Calculated properties

Formula  Space group  Case  Method  Remark  Result
AlGaN2  P4/nmm  at 5 GPa  DFT-PBEsol  -  theoretical smallest direct gap 2.373 eV
Sn4Ga2Co2SrBa  Amm2  using the BaSrPt2Ga2Sn4 cell parameters  DFT-r2SCAN  -  density of states within about 0.2 eV of the Fermi level 0.640 states/eV per atom
Pb3Sn5Si2  Cm  -  r2SCAN+SOC  -  density of states within about 0.2 eV of the Fermi level 0.102 states/eV per atom
Al2InP2As  P3m1  -  PET-MAD-S 1.6 (machine-learned potential)  without LO-TO splitting  highest zone-center phonon 423 cm-1
BeCd3S2Se2  R3m  -  PET-OMat-S (machine-learned potential)  -  volume 24.8 Å³/atom
Ti3C2N  P-3m1  -  MACE-MPA-0 (machine-learned potential)  -  bulk modulus 281 GPa
WMoHfO8  P3m1  -  SevenNet-l3i5+D3(BJ) (machine-learned potential)  doubtful: the cell and its end members may not have kept one structure  energy of mixing from HfW2O8 and HfMo2O8 in the P-3m1 structure 0.855 meV/atom
HfCu2S3  C2/m  -  DFT-r2SCAN  -  volume 18.6 Å³/atom
AlGaCdSSe3  P1  -1% equibiaxial strain in (001)  DFT-HSE06  without LO-TO splitting  highest zone-center phonon 421 cm-1
Li2BaCaSb2  P-3m1  -  PET-OMat-S (machine-learned potential)  without LO-TO splitting  highest zone-center phonon 347 cm-1
MoWSi2  P4mm  -  DFT-HSE06  -  density of states within about 0.2 eV of the Fermi level 0.239 states/eV per atom; mean Fermi velocity 4.785 10⁵ m/s
Gd3Sc3TeO12  R3  -  SOGGA11  doubtful: it relaxed to a cell whose proportions differ from the given one's by over 8%  largest spin moment on one atom 6.780 μB; energy of mixing from Gd6TeO12 and Sc6TeO12 in the R-3 structure 17.80 meV/atom
Ga2BP3  Imm2  -  DFT-PBEsol  -  electron effective mass 0.33 m_e
Na2Li2SnO4  C2/m  -1.5% uniaxial strain along [100]  DFT-HSE06  -  theoretical band gap 3.90 eV
Cd4HgS4Te  Imm2  +1% biaxial strain in the (001) plane  PET-OMat-S (machine-learned potential)  -  volume 28.3 Å³/atom
Hg2Ag2P2Se7S  P1  -  rMS-RPBEl  -  hole mass (harmonic mean over directions) 0.685 m_e
In4N3As  P3m1  -2.4% uniaxial strain along [0001]  HISS  -  energy relative to the unstrained cell 5.895 meV/atom; uniaxial stress, positive in tension -4.285 GPa
IrSrGe3  Fmm2  -  optB88-vdW  -  density of states within about 0.4 eV of the Fermi level 0.385 states/eV per atom
Ga2CuAgTe3S  Cm  -  DFT-PBEsol  -  transverse speed of sound in a polycrystal 1.939 km/s; elastic Debye temperature 218.9 K
NiCu2ScB  P4/mmm  -  DFT-HSE06  without LO-TO splitting  highest zone-center phonon 626 cm-1
Al2CdZnI8  P1  -  SevenNet-l3i5+D3(BJ) (machine-learned potential)  -  volume 37.0 Å³/atom
Al6CuTi  P4/mmm  -  rMS-RPBEl  -  formation energy -0.18 eV/atom
Mg2Cd3ZnTe6  C222  -  DFT-r2SCAN  without LO-TO splitting  highest zone-center phonon 261 cm-1
Ga2CS  I-42d  -3.6% biaxial strain parallel to (100), zero out-of-plane strain  DFT-HSE06  -  theoretical band gap 2.27 eV
ZnIn3AsSe4  P1  -  DFT-r2SCAN  without LO-TO splitting  highest zone-center phonon 229 cm-1
Zn3Cd2Te5  I-4m2  -  bond-order (force field)  -  elastic constant C44 28.08 GPa; Poisson's ratio (Hill average) 0.314; longitudinal speed of sound in a polycrystal 3.508 km/s; transverse speed of sound in a polycrystal 1.827 km/s; elastic Debye temperature 195.9 K
Ga4In3P6As  R3m  +3% biaxial strain parallel to (0001), zero out-of-plane strain  DFT-HSE06  -  theoretical smallest direct gap 1.154 eV; energy relative to the unstrained cell 22.25 meV/atom; mean in-plane stress, positive in tension 4.831 GPa
CdMgTeS  Pm  -  DFT-HSE06  -  lattice constant a 7.430 Å; lattice constant b 4.463 Å; lattice constant c 7.593 Å; density 4.141 g/cm³; mean distance to the nearest neighbour 2.575 Å; β of the conventional cell 109.3 °
Pt5SiAs  P4/mmm  using the Ni5SiAs cell parameters  MACE-MPA-0 (machine-learned potential)  without LO-TO splitting  highest zone-center phonon 417 cm-1
SnCu2Ca  R-3m  -  DFT-HSE06  -  density of states within about 0.2 eV of the Fermi level 0.186 states/eV per atom; shear modulus (Hill average) 28.79 GPa; Young's modulus (Hill average) 72.52 GPa; elastic constant C11 140.7 GPa; elastic constant C12 54.42 GPa; elastic constant C13 18.63 GPa
AgCaSCl  R-3m  -  PET-OMat-S+D3(BJ) (machine-learned potential)  -  shear modulus (Hill average) 16.11 GPa; Young's modulus (Hill average) 41.57 GPa; elastic constant C11 73.76 GPa; elastic constant C12 34.41 GPa; elastic constant C13 21.98 GPa; elastic constant C33 30.55 GPa
AlCuCa  P-6m2  -  DFT (LDA)  -  density of states within about 0.2 eV of the Fermi level 0.632 states/eV per atom; mean Fermi velocity 6.079 10⁵ m/s; energy relative to the P-62m structure 77.32 meV/atom